First-principles data

- SnPbTe2 [P4/mmm]: WC energy of mixing from PbTe and SnTe in the Fm-3m structure 5.895 meV/atom